- a-InGaZnO (In:Ga:Zn = 10:1:1), Zn atom (bonded to 4 O; 3.07 Å from the defect) at an O vacancy (charge +2; the missing O was bonded to 3 In and 1 Zn; nearest metals In at 2.0 Å, Zn at 2.2 Å, In at 2.2 Å, In at 2.9 Å and Zn at 3.1 Å): r²SCAN (remark: such values missed their lab check; a learned potential made the glass; includes a lasting rearrangement of the glass) C_Q (e²qQ/h) of ⁶⁷Zn 17.1 MHz, electric field gradient asymmetry parameter 0.44
- N-doped 2H-MoS2 (P63/mmc) with 1.56% of S sites substituted (5.8×10²⁰ cm⁻³), neutral dopants periodically arranged in the layered bulk, cell fixed to the undoped r2SCAN+rVV10 one, spin-orbit interaction omitted: r2SCAN on r2SCAN+rVV10 geometries (remark: the same calculation in HSE06 missed its lab check) theoretical energy gap change due to doping, between the band edges of host character -0.087 eV
- a-Ga-Zn-O (cation ratio Ga:Zn = 2:1), Zn atom (bonded to 4 O at 1.93 to 2.02 Å), non-defective cell, melt-quench realization 6: LAK on r2SCAN geometries (remark: such values missed their lab check; a learned potential made the glass) C_Q (e²qQ/h) of ⁶⁷Zn 12.3 MHz
- additional Tl atom in porous low-k organosilicate (SiCOH) containing two CH3 groups for every three Si, +2 charge state, Fermi level at the middle of the gap, averaged over supercells using the most stable site in each: PBEsol on r2SCAN geometries (remark: not checked against measurements; the glass is a bond-switching model) formation energy in the Tl-rich limit (bulk Tl reference) 4.80 eV, E_sol (ref. free Tl atom) 2.41 eV
- a-In-Zn-O (cation ratio In:Zn = 5:1), O atom (bonded to 3 In at 2.11 to 2.15 Å), non-defective cell, melt-quench realization 3: r2SCAN with semicore states (remark: such values missed their lab check; a learned potential made the glass) oxygen-17 quadrupolar coupling C_Q 4.93 MHz
- tantalum silicide (TaSi2) [P6222, hexagonal], freestanding 0.78 nm thick membrane with (10-10) surface orientation, made, 11-atomic-layer slab with two Si-terminated surfaces, each cleaved 0.66 Å above the underlying Si layer: PBEsol + non-self-consistent spin-orbit coupling on rescaled r2SCAN geometries g(EF), electronic density of states per atom at the Fermi level 0.429 states/(eV atom)
- reaction Al(N(CH3)2)(iPr-amd)* → Al(iPr-amd)* + N(CH3)2* on Al-terminated NiAl(100), iPr-amd: N,N'-diisopropylacetamidinate: RPBE//rev-vdW-DF2 activation energy (Ea) relative to the adsorbed reactant state 1.04 eV
- wurtzite GaN [P63mc, hexagonal], complex of a manganese atom occupying a gallium lattice site and a vacancy on the nitrogen sublattice, spin magnetic moments of 5 and 4 μB in charge states 0 and -1, respectively: HISS (remark: such values missed their lab check) lattice relaxation energy in charge state 0, starting from the relaxed structure of charge state -1 0.81 eV, dimensionless Huang–Rhys coupling constant S for the defect relaxing in charge state 0 from its charge -1 geometry 28, 1D effective phonon energy ħΩ, charge 0, 0/-1 CCD 25 meV, lattice relaxation energy in charge state -1, starting from the relaxed structure of charge state 0 0.78 eV, dimensionless Huang–Rhys coupling constant S for the defect relaxing in charge state -1 from its charge 0 geometry 25, 1D effective phonon energy ħΩ, charge -1, 0/-1 CCD 27 meV
- second intermediate in the aqueous cleavage of the Si-O bond of SiF3-OTi(OH)3 (a cluster model of a silicate of Ti) by HF2⁻, 3 further explicit waters, etchant at 1 mol/L, associative path; at this point: adduct: ωB97M-V/SMD//B3LYP-D4 Si-O WBO (bond to leaving group) 0.52, IAO net charge q(Si) of the central atom 1.98 e, charge of the departing O atom in the intrinsic atomic orbital basis -0.73 e
- bare, distorted (100) surface of cubic TaN, surface N atom (bonded to 4 Ta, and to Sn of the adsorbate; 0.3 Å above the adsorbate-free surface's top heavy atom) beside intact adsorbed Sn(NMe2)4, surface coverage 0.65 nm⁻²: r2SCAN+rVV10 (remark: the thin slab distorts; the surface is metastable, as it has a lower form; at best metastable, as a reacted form is lower) shortest N–Ta bond 2.19 angstrom, maximum bond distance r_max(N–Ta) 2.27 angstrom, N–Sn bond length to the adsorbate 2.27 angstrom
- o-HfO2 [Pca21, orthorhombic], complex of a carbon atom occupying an oxygen lattice site and a magnesium atom occupying a hafnium lattice site, charge +1, spin 1/2, on the O site with 3 Hf at a mean 2.10 Å, about C1 symmetry, nucleus: C with 2 O at 1.39 to 1.41 Å, 1 Mg at 2.22 Å and 1 Hf at 2.26 Å, part of the defect and with the most spin: HSE (remark: the electron may be partly the host's own) smallest-magnitude principal component of the carbon-13 HFC tensor 10.4 MHz, intermediate-magnitude principal value of the ¹³C hyperfine tensor 13.3 MHz, A(¹³C) principal value (largest in magnitude) 200 MHz, core-polarization contribution to the ¹³C isotropic hyperfine coupling constant -70.5 MHz
- a-In-Ga-O (cation ratio In:Ga = 1:5), Ga atom (neighbours O at 1.81, 1.89 and 1.89 Å; H at 1.59 Å; nearest metal Ga at 3.12 Å; 1.59 Å from the defect) at an O vacancy holding one H (charge +1; as H on metal; the missing O was bonded to 3 Ga; nearest metals Ga at 1.8 Å, Ga at 1.9 Å, Ga at 2.2 Å, Ga at 3.6 Å and Ga at 3.8 Å): r²SCAN (remark: not checked against measurements; a learned potential made the glass; without the cell's charged background, about 0.2 eV higher per unit of positive charge; with the core hole its sign may differ) initial-state Ga 1s binding energy relative to the average for gallium in the defect-free film 0.41 eV, defect-induced initial-state shift in the Ga 1s binding energy of the same atom 0.09 eV
- theta-Al2O3, complex of a magnesium atom occupying an aluminum lattice site and hydrogen at an interstitial site, charge +1, spin 1/2, on the Al site with 6 O at a mean 1.93 Å, about C1 symmetry, nucleus: O with 2 Al at 1.73 Å and 1 Mg at 1.94 Å, 2.82 Å from the atom with the most spin: HSE (remark: HSE06, which gave the structure, may spread the hole too far) ¹⁷O principal hyperfine coupling constant (smallest in magnitude) 0.45 MHz, intermediate-magnitude principal value of the ¹⁷O hyperfine tensor 0.52 MHz, principal component of A(¹⁷O) with the largest absolute value -15.3 MHz, core contribution to the ¹⁷O Fermi contact term 4.12 MHz
- zincblende InP, complex of phosphorus on the indium site and phosphorus on the indium site, charge state 0, C1 symmetry: r²SCAN (remark: further local modes may be missing) mean distance from P to 2 P neighbours (for the defect's P with the shorter distance to its nearest P, 64-site cell, one k-point) 2.210 Å, mean distance from P to 3 P neighbours (for the defect's P with the longer distance to its nearest P, 64-site cell, one k-point) 2.285 Å, total spin magnetic moment 0 μ_B
- transfer of the cyclo[CCHCHCHCH] ligand from adsorbed Ir(cyclo[CCHCHCHCH])(C2H4)2 to the Al/Ir-terminated IrAl(110) surface to leave adsorbed Ir(C2H4)2: harmonic transition-state theory on r2SCAN+rVV10//rev-vdW-DF2 (remark: the same calculation in rev-vdW-DF2 missed its lab check on barriers; an adsorbate's ring lies on the surface, and has nearly left its metal) log10 of the forward rate coefficient in s⁻¹ at 200 °C 2.7, log10 of the forward rate coefficient in s⁻¹ at 300 °C 4.7, log10 of the forward rate coefficient in s⁻¹ at 400 °C 6.1
- AlN(0001), with three F for every four top Al atoms, surface F atom (bonded to Al; 0.1 Å below the adsorbate-free surface's top heavy atom; one of 2 alike) beside reacted SiH2Cl2 (split into ClH2Si (on Al and F) and Cl (on Al)), coverage 1.00 per nm²: r2SCAN ΔSCF on r2SCAN+rVV10 geometries (remark: its lab check passed, but had no case like this; the slab has an unscreened polarization field; the slab's own field lowers the top's lines by roughly 0.55 eV against the substrate's; other products may be lower) binding energy Eb of the fluorine 1s level with respect to the vacuum level of the surface without adsorbates (calibrated to one measured line) 690.63 eV
- amorphous In2O3, O atom (bonded to 4 In; 2.92 Å from the defect) at an O vacancy (charge +2; the missing O was bonded to 4 In; nearest metals In at 2.5 Å, In at 2.5 Å, In at 2.5 Å, In at 2.7 Å and In at 3.5 Å): HSE06 on r2SCAN geometries (remark: such values missed their lab check; a learned potential made the glass) oxygen-17 quadrupolar coupling C_Q 2.63 MHz
- amorphous Ga-Zn oxide (Ga:Zn = 5:1), O atom (neighbours Ga at 1.77 Å (which has 4 O), Ga at 1.79 Å (4 O)), defect-free, quenched sample 2, 1 eV broadening, energy scale calibrated to ZnO's measured peak: r2SCAN with a full core hole (remark: not checked against measurements; a learned potential made the glass) X-ray absorption cross-section σ at O K-edge peak 1 of 3 0.96 Mb, X-ray absorption cross-section σ at the 2nd of 3 O K-edge peaks 0.80 Mb, absolute height of the 3rd of 3 oxygen K-edge absorption peaks 0.47 Mb
- ZnO:Lu (P6₃mc) with [Lu] = 5.9×10²⁰ cm⁻³ (1.39% of Zn sites), periodic neutral impurities, r2SCAN lattice of the undoped host, spin-orbit coupling neglected: LAK on r2SCAN geometries (remark: not checked against measurements) rms electron–impurity matrix element times supercell volume at momentum transfer 0.40 Å⁻¹, 0.54 eV from the band edge 38 eV Å³
- Ca-substituted m-phase Hf0.75Zr0.25O2 (P21/c) with a Ca cation fraction of 6.25% and a compensating O-vacancy fraction of 3.12%, cell and ions relaxed to zero stress, single Hf23Zr7Ca2O62 SQS cell: r2SCAN+rVV10 mass density 8.686 g/cm³, effective frequency of the polar phonons 342 cm⁻¹
- ordered Ga0.125Al0.875N [Cm, monoclinic], selenium atom occupying a nitrogen lattice site, ordered alloy, site 4b, coordination 3 Al + 1 Ga, mean host bond length 1.90 Å: HSE (remark: a lower state may be missing; this method missed its lab check on levels) ZPL (h⁺ capture at q = 0) 4.92 eV, relaxation energy E_rel (hole capture, initial charge 0) 1.15 eV, average vibrational quantum for hole capture by a center of charge 0 71 meV, Huang–Rhys factor (lower bound) for hole capture in the 0 charge state 16.1, classical energy barrier for hole capture by multiphonon emission at charge 0 3.10 eV, emission maximum assuming radiative hole capture by a center of charge 0 3.77 eV
- cadmium selenide (CdSe) [P63mc, hexagonal], Te solute atom at an Se lattice site near the I2 SF on (0001), charge state 0: PBEsol on rescaled r2SCAN geometries (VASP) (remark: not checked against measurements) E_seg at the site nearest the fault plane, negative for binding -0.007 eV
- niobium nitride (Nb4N3) [I4/mmm, tetragonal], silicon atom occupying a nitrogen lattice site, most stable of the symmetry-inequivalent sites: r²SCAN Bader charge on Si -1.16 e, Si magnetic moment 0 μ_B, Ω_rel 12.5 Å^3, shortest Si-Nb interatomic distance 2.38 angstrom
- amorphous In-Ga-Zn oxide (In:Ga:Zn = 2:3:1), O atom (bonded to 1 Ga and 2 Zn; 2.73 Å from the defect) at an O vacancy holding two H (charge +2; as one H on metal and a hydroxyl; the missing O was bonded to 2 In and 1 Ga; nearest metals Ga at 1.8 Å, In at 2.1 Å, In at 2.5 Å, Ga at 2.9 Å and Zn at 3.1 Å): LAK on r2SCAN geometries (remark: such values missed their lab check; a learned potential made the glass) oxygen-17 quadrupolar coupling C_Q 5.24 MHz
- rhombohedral LaAlO3, iron at an interstitial site, dopant-favourable growth limit, μ_Fe − μ_Fe(elemental) = 0 eV: r2SCAN with HSE06 band edges (remark: a lower state may be missing; not checked against measurements) E_form at the VBM (q = +3) -2.15 eV, E_form at the VBM (q = +2) -0.41 eV, E_form at the VBM (q = +1) 2.44 eV, E_form at the VBM (q = 0) 5.96 eV, E_form at the VBM (q = -2) 17.44 eV, E_form (EF at midgap) 4.91 eV
- a-Ga2O3, O atom (bonded to 3 Ga; 3.33 Å from the defect) (the higher in coupling of 2 such) at an O vacancy (charge +2; the missing O was bonded to 3 Ga; nearest metals Ga at 1.7 Å, Ga at 2.0 Å, Ga at 2.8 Å, Ga at 3.3 Å and Ga at 3.3 Å): HSE06 on r2SCAN geometries (remark: such values missed their lab check; a learned potential made the glass; includes a lasting rearrangement of the glass) oxygen-17 quadrupolar coupling C_Q 6.86 MHz
- hydroxylated anatase TiO2(001), with 4.7 terminal OH per nm², N atom (bonded to 2 C) of intact adsorbed 1,2,4-triazole, coverage 0.78 per nm²: r2SCAN on r2SCAN+rVV10 geometries (remark: the real surface's full reconstruction is left out) Bader charge on N in the ground state -1.25 e, final-state Bader charge of N, including the core-hole charge -1.10 e, adsorbate's uptake of Bader electrons in response to core ionisation (overstates the charge transfer) 0.13
- pre-reaction complex of the gas-phase ligand exchange HfH2I2 + AlH3 → HfH3I + AlH2I, singlet spin state: ωB97X-D3(BJ) hafnium–iodine distance for the bond that the reaction cleaves 2.67 angstrom, Mayer bond order (MBO) of the Hf–I bond cleaved during the reaction 1.19, aluminum–hydrogen distance for the bond that the reaction cleaves 1.66 angstrom, Mayer bond order (MBO) of the Al–H bond cleaved during the reaction 0.61, d(Hf–H) for the bond formed by the reaction 2.11 angstrom, Hf-H MBO (bond formed on reaction) 0.33
- a shorted capacitor of tetragonal (P4mm) PbTiO3 (001) between NbO2-ended SrNbO3(001) electrodes, 17 cation planes thick, ending in PbO, cubic perovskite SrNbO3 strained to fit the film, started as one domain, polarity named as it started: r2SCAN+rVV10 (remark: not checked against measurements; the film split into two opposed domains, so its polarization and field are only means; the relaxation didn't fully converge; sensitive to the k-mesh; sensitive to spin; carriers spilled into the film in r2SCAN+rVV10, so barriers and fields reflect a pinned band edge, not the interface; rough, as the potential in the film isn't linear) electric flux density at the center of the film 23.3 μC/cm²
- (V_O + H) near the interface of polar-oriented GaN with overlying SiO2, 1.2 Å inside the a-SiO2 layer, measured from interface 1 with the Ga-face (0001) of GaN: HSE (remark: one site in one model; a metastable level; includes a wider rearrangement of the stack; this method missed its lab check) thermodynamic charge transition level ε(+1/0) referenced to the GaN valence band maximum 3.13 eV, thermodynamic charge transition level ε(0/-1) referenced to the GaN valence band maximum 2.65 eV
- a-InGaZnO (In:Ga:Zn = 3:1:1), O atom (bonded to 4 In; 3.51 Å from the defect) at an O vacancy holding one H (charge -1; as H on metal; the missing O was bonded to 4 In; nearest metals In at 2.2 Å, In at 2.3 Å, In at 2.5 Å, In at 2.6 Å and Ga at 3.5 Å): r²SCAN (remark: such values missed their lab check; a learned potential made the glass; it may ionize in a larger cell; metals trap two of the electrons, and in HSE06 such forms are almost never as stable as charge +1) oxygen-17 quadrupolar coupling C_Q 2.01 MHz, electric field gradient asymmetry parameter 0.89
- luzonite Ga0.75Al0.25As, carbon at an interstitial site, ordered alloy: DD-RSH-CAM (remark: a lower state may be missing; this method missed its lab check) ε(+/0) − Ev 0.42 eV, Ec − ε(+/0) 1.47 eV, ε(0/-) − Ev 1.09 eV, Ec − ε(0/-) 0.80 eV